DFT results

We ran r²SCAN on the B–vacancy complex (B_Mg–V_O) in rock-salt MgO (global-minimum configuration found for each charge state) (remark: not checked against measurements) and found that its relaxation volume ΔV_rel of the +1 charge state, Fermi energy at the valence band edge is 3.4 Å³, its Ω_rel for q = +1 with EF at the conduction-band minimum is 13.2 Å³, its lowest (most negative or least positive) strain derivative of the formation energy among defect orientations, (001) biaxial tension, charge state +1, Fermi level at the valence band maximum is -53 meV/%, its upper bound over defect orientations of the formation energy change per unit tensile biaxial strain in the (001) plane, charge +1, Fermi level at VBM is -41 meV/%, its strain sensitivity of the defect formation energy under [110] uniaxial tensile stress, signed minimum over orientations (q = +1, Fermi level at VBM) is -51 meV/% and its formation energy change per unit tensile strain under [110] uniaxial stress, highest value over orientations, q = +1, EF at the valence band maximum is 12 meV/%.

We ran rev-vdW-DF2//r2SCAN+rVV10 on the etch step *HfF2 + HCl(g) → *HfF2-Cl + H (on 1 O) (HCl splitting its H-Cl bond) on fluorinated monoclinic HfO2(001), with 7.6 bridging F per nm² (cell area 1.06 nm²) (remark: not checked against measurements; the surface is metastable, as it has a lower form) and found that its reaction energy from the separated reactants to the product is -1.18 eV.

We ran transition-state theory on r2SCAN+rVV10 (no better than guessing on published processes) on the initial uptake of bis(ethylcyclopentadienyl)ruthenium after the inhibitor methoxytrimethylsilane (100 Pa; a full layer wherever it stays) on bare Ru(0001) surface versus a methylated amorphous SiO2 surface used to model SiOCH, with 2.8 Si-CH3 and 1.4 OH per nm² (gas-phase precursor at a pressure of 10 Pa) (remark: this method missed its lab check on sticking probabilities; first steps on ideal surfaces, not a film's selectivity; one patch of a glass that a learned potential made; the limits are for a further step that takes 1 s or no time; the slab may have a lower form; this approach missed its lab check on selectivity; uptake on Ru(0001) is rough; uptake on SiOCH may be too high) and found that its lower limit of the common logarithm of the Ru(0001)-to-SiOCH uptake-rate ratio at 150 °C is 8.4 and its upper limit of the common logarithm of the uptake rate on Ru(0001) divided by that on SiOCH, 150 °C is 12.4.

When the reaction HfCp(NMe2)3 → Hf(C5H5)(NMe2)2* + NMe2* (HfCp(NMe2)3 = (cyclopentadienyl)tris(dimethylamido)hafnium) at a full inhibitor layer of diethyl sulfide (bound by Et2S → C2H5S* + C2H5*; 2.7 per nm²) on bare W(110) (1.48 nm² cell, gas at 10 Pa) is calculated with transition-state theory on r2SCAN+rVV10 (remark: not checked against measurements; from a constrained structure, not a true saddle; the inhibitors move aside, over an unknown barrier; with estimated vibrations), the log10 of the frequency factor for reaction of the adsorbed molecule in s⁻¹ at 250 °C is 8.2 and the log10 of the surface reaction rate constant relative to the adsorbed state, k in s⁻¹, T = 250 °C is -16.7.

When the breaking of the Si-Ge bond in a cluster model of SiGe, SiH2F-GeH3, on reaction with HF in the aqueous phase (1 M etchant, 3 more waters treated explicitly, associative channel) is calculated with PBE0-D3(BJ)/SMD//B3LYP-D4 (remark: this method missed its lab check), the relative Gibbs energy of the pre-reactive complex (25 °C, separated reactants as zero) is 26.4 kJ mol⁻¹, the ΔG‡(TS1) vs. separated reactants (Si–F formation + H transfer, 25 °C) is 31.8 kJ mol⁻¹, the free-energy difference at 25 °C (first intermediate, an adduct, minus separated reactants) is 27.6 kJ mol⁻¹, the G(TS2) − G(separated reactants) for the Si–Ge bond-breaking step at 25 °C is 71.7 kJ mol⁻¹, the ΔG of the second intermediate vs. separated reactants (bond broken, new group bound to the center, 25 °C) is 57.3 kJ mol⁻¹ and the Gibbs free energy of TS3 (2 H transfers) relative to the separated reactants at 25 °C is 64.0 kJ mol⁻¹.

We ran DD-PBE0 on HSE06 geometries on a Cr atom occupying an In lattice site in bixbyite In2O3 (charge +1, spin 1, on the In site with 6 O at a mean 2.19 Å, about C2 symmetry, nucleus: In with 6 O at 2.16 to 2.30 Å, 3.35 Å from the atom with the most spin, mean of 2 alike) (remark: the isotropic part lacks core polarization) and found that its ¹¹⁵In isotropic hyperfine constant is 39.0 MHz and its ¹¹⁵In dipolar hyperfine coupling T (A∥ = A_iso + 2T) is 1.22 MHz.

When gaseous TiHCl3 (name: trichlorohydridotitanium) is calculated with ωB97X-D3(BJ), the Ti-H internuclear distance is 1.648 angstrom, the r(Ti-Cl) (center to ligand) is 2.160 angstrom, the chlorine–titanium–chlorine angle is 115 deg and the Cl-Ti-H bond angle is 103 deg.

We ran r2SCAN on HSE06 geometries on the C–F complex (C_Si–F_O) in alpha-quartz SiO2 in P3_221, #154 (charge 0, spin 1/2, about C1 symmetry, nucleus: Si with 4 O at 1.61 to 1.64 Å, 2.66 Å from the atom with the most spin) and found that its N↑ − N↓ in the atom's Voronoi cell is 0.004 electrons.

We ran PBEsol ΔSCF on r2SCAN+rVV10 geometries on an O atom (in CO; bonded to C) of reacted Cr(CO)6 (split into C5CrO5 (on Cu) and CO (on Cu)) on bare Cu(111) (coverage 1.14 per nm²) (remark: its lab check passed, but had no case like this; other products may be lower) and found that its binding energy of the O 1s photoemission line (zero at the Fermi level, calibrated using one measured line) is 532.69 eV.

When interstitially incorporated Ru in H-containing amorphous SiBCN (8% H) (defect charge +2, EF at mid-gap, mean over cells (lowest-energy site in each)) is calculated with HSE06 on r2SCAN geometries (remark: not checked against measurements; the glass is a bond-switching model; the guest binds to a flaw of the glass in some cells; the glass settled further in some cells), the solution energy (atomic Ru reference) is -3.67 eV.

We ran HSE06 on r2SCAN geometries on an O atom (bonded to 1 In, 1 Ga and 1 Zn; 3.49 Å from the defect) at an O vacancy (charge +2; the missing O was bonded to 3 In; nearest metals In at 2.1 Å, In at 2.2 Å, In at 2.2 Å, Zn at 3.0 Å and In at 3.2 Å) in amorphous-phase InGaZnO4 (remark: such values missed their lab check; a learned potential made the glass) and found that its ¹⁷O quadrupole coupling constant (C_Q) is 5.36 MHz.

When polar orthorhombic (Pca21) Hf0.5Zr0.5O2 with Mg on 6.25% of the cation sites and compensating vacancies on 3.12% of the O sites ((001) film at +2% biaxial strain, one quasi-random Hf15Zr15Mg2O62 cell) is calculated with r²SCAN (remark: not checked against measurements), the lattice constant a is 5.341 angstrom, the b lattice parameter is 5.157 angstrom and the unit-cell dimension along the c axis is 5.036 angstrom.

We ran rev-vdW-DF2 on SiH2_ad → SiH_ad + H_ad on PtSi (011) (Si-terminated, axes b < a < c) (remark: this method missed its lab check) and found that its Ea from the adsorbed reactant is 0.61 eV.

When a pair of neutral Al and Re atoms in vacuum (lowest state found, head-on (180° c.m. scattering), c.m. energies) is calculated with scalar-relativistic MP2 (remark: not checked against measurements; lacks spin-orbit coupling, which matters here), the r_min(E = 1 eV) is 1.941 angstrom, the r_min(E = 3 eV) is 1.788 angstrom, the r_min(E = 10 eV) is 1.561 angstrom, the r_min(E = 30 eV) is 1.314 angstrom and the r_min(E = 100 eV) is 1.032 angstrom.

When the (110) surface of Al3Sc in Pm-3m (outer planes as cut: AlSc/Al2/AlSc/Al2 at depths of 0.0/1.4/2.9/4.3 Å) is calculated with r2SCAN+rVV10//rev-vdW-DF2 (remark: not checked against measurements), the E_vac − EF is 3.72 eV.

We ran RPBE//r2SCAN+rVV10 on the reaction GeH3SiH3(g) → GeH3* + SiH3* (dissociative adsorption; the two halves go to opposite ends of two neighbouring dimers) at whichever two nearby dimer atoms give the lowest path (bare Si and bare Si) on clean silicon (001) surface with a 2×1 reconstruction (surface supercell of 2.36 nm²) (remark: not checked against measurements; other bonds change too) and found that its reaction energy relative to the separated reactants is -2.43 eV.